Calculated properties

1. Ge, substitutional Cu (Cu_Ge), net spin 1 μB at charge 0 and 2 μB at charge -1: r²SCAN (remark: the spin is unsure; depends on the cell's size; such values missed their lab check) Franck–Condon relaxation energy in charge state 0 after a vertical transition from charge state -1 0.01 eV, Huang–Rhys factor for lattice relaxation after the charge-state change -1 → 0, evaluated in charge state 0 1.1, effective phonon energy ħΩ in charge state 0, along the 0/-1 configuration coordinate 9 meV, Franck–Condon relaxation energy in charge state -1 after a vertical transition from charge state 0 0.02 eV, Huang–Rhys factor for lattice relaxation after the charge-state change 0 → -1, evaluated in charge state -1 1.7, effective phonon energy ħΩ in charge state -1, along the 0/-1 configuration coordinate 10 meV